{"compound": "Cu7S4", "space_group": "Pnma", "method": "r²SCAN", "incompressibility [GPa]": 90}